Calculated properties

Calculations on a Zr atom (in C4H13N2OZr; bonded to 2 N and O, and to 3 O of the surface) of the adsorbed product of the step O-Zr(NMe2)3* + H2O → O-Zr(NMe2)2(OH)* + HNMe2 (earlier: Zr(NMe2)4 binds at O-H and loses NMe2 as HNMe2) on hydroxylated hexagonal La₂O₃(0001) (10.0 OH/nm²) (adsorbate coverage of 0.83 per nm²) with r2SCAN ΔSCF on r2SCAN+rVV10 geometries (remark: not checked against measurements; one of several forms of this termination; the surface is metastable, as it has a lower form; the product may have lower forms; less sure for a transition metal in a compound) yield an initial-state part of the Zr 3d5/2 shift (relative to Zr bonded to 4 N in gaseous Zr(NMe2)4) of -0.44 eV.